transition-state theory on r2SCAN+rVV10 predicts that H2 adsorbed on a full inhibitor layer of butyltrihydroxysilane (bound by Si(nBu)(OH)3 + NH2* → SiC4H11O3* + NH3; 3.4 per nm²) on amorphous Si3N4 with 4.3 NH2 and 4.3 NH per nm² (1.16 nm² cell, gas at 10 Pa) (remark: this method missed its lab check on layers' densities and losses; one patch of a glass that a learned potential made; the slab has a lower form) has a log10 of the equilibrium fractional coverage by the intact molecule, ignoring reactions (250 °C) of -8.7. transition-state theory on optB88-vdW//r2SCAN+rVV10 gives the reaction [C4H9S]* + MoO2Cl2 → Cl* + [C4H9S]MoO2Cl* at a full inhibitor layer of butanethiol (bound by BuSH → C4H9S* + ½ H2; 6.1 per nm²) on bare (110) face of tungsten (1.48 nm² cell, gas at 10 Pa) (remark: not checked against measurements; from a constrained structure, not a true saddle; the top may be a constrained point on the way into the layer; with estimated vibrations) a log10 of the reverse rate constant in s⁻¹ (400 °C) of -4.6 and a log10 of the reaction probability per collision (400 °C) of -19.1.